ωB97X-D3(BJ) gives the transition state for the gas-phase protolysis reaction TaCl5 + HI → TaCl4I + HCl (singlet PES) a length of the breaking Ta–Cl bond of 2.53 Å, a bond order (Mayer) of the Ta–Cl bond undergoing cleavage of 0.66, a length of the breaking H–I bond of 1.82 Å, a bond order (Mayer) of the H–I bond undergoing cleavage of 0.55, a length of the forming Ta–I bond of 2.91 Å and a BO_Mayer(Ta–I) of the forming bond of 0.61. r2SCAN predicts that an O atom (bonded to 1 In, 2 Ga and 1 Zn; 3.14 Å from the defect) at interstitial H (charge -1; as a hydroxyl; nearest metals Zn at 2.4 Å, Ga at 2.7 Å, In at 2.8 Å, In at 2.9 Å and Zn at 3.3 Å) in amorphous form of InGaZnO4 (remark: such values missed their lab check; a learned potential made the glass; metals trap two of the electrons, and in HSE06 such forms are almost never as stable as charge +1; includes a lasting rearrangement of the glass) has an electric quadrupole coupling constant C_Q of the O-17 nucleus of -2.51 MHz and a quadrupolar asymmetry parameter ηQ of 0.64. transition-state theory on r2SCAN+rVV10 gives a full inhibitor layer of pyridine (bound by pyridine → pyridine*) on hydroxylated monoclinic ZrO2(-111), with 4.5 bridging OH per nm² (1.33 nm² cell, 3.8 molecules per nm²) (remark: this method missed its lab check on layers' densities and losses; this layer may not form) a common logarithm of k_des in s⁻¹ for the molecularly adsorbed species leaving intact at 150 °C of 5.7, a common logarithm of k_des in s⁻¹ for the molecularly adsorbed species leaving intact at 250 °C of 7.8, a common logarithm of k_des in s⁻¹ for the molecularly adsorbed species leaving intact at 350 °C of 9.3 and a common logarithm of k_des in s⁻¹ for the molecularly adsorbed species leaving intact at 450 °C of 10.3. RPBE predicts that Re at the Σ7 (321)[-111] symmetric tilt grain boundary in bcc Mo (one solute atom per 0.93 nm²) (remark: only its sign in r2SCAN was checked against measurements) has a change in ideal work of separation per segregant atom, Rice-Wang thermodynamic model, segregant at its most favourable site on either fracture surface (negative if embrittling) of 0.22 eV. PBEsol gives the antipolar Pbca phase of HfO2 (+2% biaxial strain relative to the polar phase's (111) plane, lowest-energy orientation for this phase) (remark: not checked against measurements) a smallest pseudocubic lattice constant of 5.045 Å, an intermediate pseudocubic lattice constant of 5.082 Å and a pseudocubic long-axis length of 5.264 Å. ωB97M-V//ωB97X-D3(BJ) gives H + TaF5 → HF + TaF4 (abstraction, gas phase) a κ_Eck at 100 °C for the highest-lying TS of 1.6, a κ_Eck at 200 °C for the highest-lying TS of 1.3, a κ_Eck at 300 °C for the highest-lying TS of 1.2 and a κ_Eck at 400 °C for the highest-lying TS of 1.1. r2SCAN on r2SCAN+rVV10 geometries gives intact adsorbed HfCl4 on clean (0001) surface of ruthenium (at a coverage of 0.99/nm²) a Φ (with adsorbate) of 5.27 eV. r2SCAN predicts that the Sc adatom on Sc/Si-terminated CrB-type ScSi(010) (ideal cut, lowest-energy termination) (remark: this method missed its lab check on pure metals' adatoms; uses lower magnetic states in which it wasn't relaxed) has a diffusion barrier Em along [001] of 0.26 eV, a sum of formation and migration energies for diffusion along [001], stoichiometric composition at 300 °C of 3.00 eV, an energy barrier to migration at right angles to [001] of 0.56 eV and an Ea of diffusion ⊥ [001], formation energy included, stoichiometric crystal at 300 °C of 3.30 eV. r2SCAN on HSE06 geometries gives a nearest-neighbor B_Si–Mn_i pair in Si (charge +1, spin 5/2, about C3v symmetry, nucleus: Si with 1 B at 2.18 Å, 3 Si at 2.37 to 2.48 Å and 1 Mn at 2.60 Å, 2.6 Å from the atom with the most spin, mean of 3 alike) a N↑ − N↓ in the atom's Voronoi cell of 0.053 electrons. scalar-relativistic r2SCAN gives the isolated neutral C–Cr diatomic system (different orbitals for different spins, lowest state found) an expectation value of S² at a separation of 0.8 Å of 6.00, an expectation value of S² at a separation of 0.9 Å of 2.25, an expectation value of S² at a separation of 1 Å of 2.11, an expectation value of S² at a separation of 1.1 Å of 2.09, an expectation value of S² at a separation of 1.2 Å of 2.06 and an expectation value of S² at a separation of 1.3 Å of 2.19. CCSD(T)//PBE0-D3(BJ) predicts that the gas-phase reaction GeCl2(NH2)2 → GeCl2(NH2) + NH2 (remark: not checked against measurements) has an enthalpy of bond dissociation at 298 K of 363.5 kJ/mol. RPBE gives a 3-atom Pd cluster on bare tetragonal W2N(001), of the β-Mo2N type (lowest form found, unreacted with the surface) (remark: the same calculation in r2SCAN+rVV10 missed its lab check; rests on an intact structure that is metastable against reacting with the surface; the surface is metastable, as it has a lower form) a cluster binding energy per atom vs. separated adatoms on the surface (positive = bound) of -0.32 eV, an energy to remove one atom from the cluster as an isolated adatom of 0.30 eV and an average energy per atom needed to remove all atoms of the cluster from the surface to vacuum as free atoms of 3.38 eV.